{"formula": "Zr2N2Te", "sg": "P63/mmc", "xc": "GGA-PBEsol", "remark": "without LO-TO splitting", "highest zone-center phonon [cm⁻¹]": 573}
{"formula": "MnIr₂Ni₆", "sg": "P1̄", "case": "(001)-oriented surface, 16.2 Å film", "xc": "GGA-PBEsol", "remark": "not the ground state", "density of states within about 0.2 eV of the Fermi level [states/eV per atom]": 1.657, "spin polarisation near the Fermi level [%]": 1.79, "largest spin moment on one atom [μB]": 2.596}
{"formula": "Li₂PtF₆", "sg": "P4₂/mnm", "xc": "DD-PBE0", "theoretical widest gap near the Fermi level [eV]": 7.361, "theoretical gap between filled and empty levels [eV]": 7.361}
{"formula": "AsP₃", "sg": "R3m", "case": "As-site Se, 1 in 16", "xc": "rVV10", "density of states within about 0.4 eV of the Fermi level [states/eV per atom]": 0.219}
{"formula": "Ti2PtCu", "sg": "P4/mmm", "case": "neutral Cu vacancy, 32-atom cell", "xc": "GGA-PBEsol", "density of states within about 0.4 eV of the Fermi level [states/eV per atom]": 1.111}
{"formula": "CrMo₂CN₂", "sg": "P6̄m2", "xc": "PET-OMat-S (machine-learned potential)", "bulk modulus [GPa]": 273}
{"formula": "K₂NaSbO₄", "sg": "I4̄", "case": "(100)-oriented surface, 9.2 Å film", "xc": "HSE", "ionization energy [eV]": 7.18}
{"formula": "BaRh2In", "sg": "R-3m", "case": "(10-10) surface, 6.7 Å film", "xc": "HSE", "theoretical band gap [eV]": 0.00}
{"formula": "ordered Hf₀.₅Ti₀.₅N", "sg": "I4₁/amd", "xc": "r²SCAN", "volume [Å³ per atom]": 10.6}
{"formula": "Au₃In₃Sb", "sg": "R3̄", "case": "In-site Pb, 1 in 12", "xc": "GGA-PBEsol", "substitution energy [eV]": 0.19}
{"formula": "Au3GeSb", "sg": "P-1", "case": "(010) surface, 12.4 Å film", "xc": "HSE", "density of states within about 0.2 eV of the Fermi level [states/eV per atom]": 0.319}
{"formula": "CdO", "sg": "Fm-3m", "case": "Ga substituting for Cd, 1 in 16", "xc": "r²SCAN", "lattice constant a [Å]": 4.690, "mean distance from the doped site to its 6 nearest neighbours [Å]": 2.073, "change in volume per atom [%]": -1.014}